* an extra Cu atom in amorphous TeO2, charge +2, mean over cells' lowest sites: DFT (r2SCAN) (remark: this method missed its lab check; a learned potential made the glass) d$_{NN}$ of Cu 1.89 Å
* gaseous GeMe3(NH2), name: aminotrimethylgermane: CCSD(T)//ωB97X-D3(BJ) (remark: not checked against measurements) IE_v 9.16 eV, adiabatic ionization energy 8.51 eV
* bare Mo(110), reaction Ru(EtCp)2 → Ru(EtCp)* + EtCp* (Ru(EtCp)2 = bis(ethylcyclopentadienyl)ruthenium) at a full inhibitor layer of 3-hexyne (bound by hexyne → C6H9* + ½ H2; 3.3 per nm²), less one molecule per cell,, 1.54 nm² cell, gas at 10 Pa: transition-state theory on r2SCAN+rVV10 (remark: not checked against measurements; from a constrained structure, not a true saddle; the inhibitors move aside, over an unknown barrier; with estimated vibrations) lg(A/s⁻¹) for the forward reaction of the adsorbed reactant, T = 250 °C 12.9, log k (base 10, k in s⁻¹) for the surface reaction from the adsorbed state at 250 °C -0.3
* wurtzite GaN [P63mc], interstitial P: DFT (r2SCAN) (remark: the guest may have taken a host atom's site) distance between P and its nearest neighbor N in the +5 charge state 1.67 Å
* a-SiOC (9 at.% C, H-free, Si$_{42}$C$_{10}$O$_{64}$ supercell), one Cl2 molecule: transition-state theory on PBE0-D3(BJ) on r2SCAN+rVV10 geometries (remark: not checked against measurements; the glass is a bond-switching model; for the intact gas, which may also react with the glass; may be too low, as a cell with no path isn't counted; uncertain by an order of magnitude or more; a real film may be far more permeable; in some cells the top is approximate, as no saddle converged) decadic logarithm of the gas permeability coefficient in mol/(m s Pa), low-concentration limit, 200 °C, median of 4 model cells -24.5, decadic logarithm of the gas permeability coefficient in mol/(m s Pa), low-concentration limit, 400 °C, median of 4 model cells -21.9, decadic logarithm of the gas permeability coefficient in mol/(m s Pa), low-concentration limit, 900 °C, median of 4 model cells -19.2
* indium(III) phosphide (InP), antimony dopant on an indium site, charge 0, atom: Sb with 4 P at 2.65 to 2.70 Å, part of the defect: HSE06 ΔSCF on r2SCAN geometries (remark: such values missed their lab check, which had only other elements; one k-point can split like atoms by about 0.3 eV) Sb 3d binding energy minus that of antimony substituting for indium in charge state +2 -1.76 eV
* niobium metal (Nb) [Im$\bar{3}$m], substitutional germanium: RPBE + defect scattering theory dilute-limit defect resistivity per at.% 5.11 μΩ cm per at.%
* a regular Si-Si bond near the interface of SiO2 on Si0.5Ge0.5(001) strained to Si, 1.6 Å into the Si0.5Ge0.5 from interface 1, total charge +1, reaction: Si-H-Si → Si-Si + H on a nearby anion: DFT (r2SCAN) (remark: one path at one site in one model; not checked against measurements) forward reaction barrier 1.44 eV